Calculations on Cu2BiSbS2F4 (Amm2) with DFT-PBEsol yield a mean electron mass of 0.43 electron masses.
Calculations on the (11-20) surface plane of SrNiCu2 (R3m) (thickness t = 4.1 Å) with DFT-r2SCAN yield a surface energy of 1.2 J/m².